Simulation summary

RhI3 [C2/m]; rev-vdW-DF2 (remark: not checked against measurements); heat of formation at 298 K from solid rhodium and I2 gas at 1 bar, with harmonic phonons -0.549 eV atom⁻¹
electron-induced heterolytic cleavage WF5(OH) → WF4(OH)⁺ + F⁻ in the gas phase; r²SCAN-D4//ωB97X-D3(BJ) (remark: not checked against measurements); E_th (thermochemical, 0 K) 10.07 eV
bare Ru(0001) versus amorphous SiO2 with 4.1 OH per nm², initial uptake of MoOF4 with no inhibitor, precursor at 10 Pa; transition-state theory on optB88-vdW//r²SCAN+rVV10 (no better than guessing on published processes) (remark: r2SCAN+rVV10 missed its lab check on sticking probabilities; first steps on ideal surfaces, not a film's selectivity; one patch of a glass that a learned potential made; the limits are for a further step that takes 1 s or no time; the slab has a lower form; this approach missed its lab check on selectivity; uptake on Ru(0001) may be too high); lower bound on log10 of the ratio of uptake rates, Ru(0001) to SiO2, at 400 °C -1.4; lower bound on log10 of the ratio of uptake rates, Ru(0001) to SiO2, at 550 °C -3.3; orders of magnitude by which uptake on Ru(0001) is faster than on SiO2 at 400 °C, upper limit 0.8; orders of magnitude by which uptake on Ru(0001) is faster than on SiO2 at 550 °C, upper limit 1.5
solid Cr(C8H10)(CO)3 (C8H10 has SMILES Cc1cccc(C)c1), molecular crystal, sp. gr. P21/m, Z(primitive) = 2; r²SCAN-D4//rev-vdW-DF2 (remark: the same calculation in rev-vdW-DF2 missed its lab check on differences between like compounds; melting and decomposition are ignored; this method overstates metal-organics' vapor pressures, on average over tenfold); log10(p_vap/Pa) at 25 °C -1.0; log10(p_vap/Pa) at 50 °C 0.3; log10(p_vap/Pa) at 100 °C 2.4; log10(p_vap/Pa) at 150 °C 4.0; sublimation temperature at 1 Torr vapor pressure 366 K
perovskite cell of 8 BaTiO3 units with 3 of its titanium atoms replaced by zirconium, single stress-free SQS cell, Cm; DFT (PBEsol) (remark: not checked against measurements); ω_min of the optical phonons at Γ (40-atom cell, nonanalytic term excluded) 72 cm⁻¹; frequency of the highest zone-center optical mode (40 atoms per cell, no LO/TO splitting) 827 cm⁻¹
the gas-phase reaction Si(OEt)4 + HF → SiF(OEt)3 + EtOH; PBE0-D3(BJ) (remark: not checked against measurements); 298 K reaction enthalpy -32.4 kJ/mol; reaction entropy at a temperature of 298 K and a pressure of 1 bar 57 J/(mol K)
a 4-atom Pt cluster on bare monoclinic HfO2(-111), lowest form found, unreacted with the surface; r²SCAN+rVV10 (remark: this method missed its lab check; rests on an intact structure that is metastable against reacting with the surface); binding energy per atom relative to isolated adatoms (positive = bound) 1.32 eV; adatom detachment energy (one atom, final state an isolated adatom) 1.89 eV
amorphous Al2O3 film surface with an areal OH density of 7.2/nm², reaction O-H* + Hf(NMe2)4 → O-Hf(NMe2)3* + HNMe2 (Hf(NMe2)4 = tetrakis(dimethylamido)hafnium) at a full inhibitor layer of butylphosphonic acid (bound by BuPO3H2 + OH* → PC4H10O3* + H2O; 5.4 per nm²), lateral cell area 1.11 nm², under 10 Pa of gas; transition-state theory on r²SCAN+rVV10 (remark: not checked against measurements; from a constrained structure, not a true saddle; one patch of a glass that a learned potential made; the final products' energy is unknown; the reference layer relaxed to a lower form; the slab has a lower form; with estimated vibrations); log10 of the net rate per site in s⁻¹ at 150 °C, ignoring competing reactions -166.2; log10 of the net rate per site in s⁻¹ at 250 °C, ignoring competing reactions -135.5; log10 of the net rate per site in s⁻¹ at 350 °C, ignoring competing reactions -114.6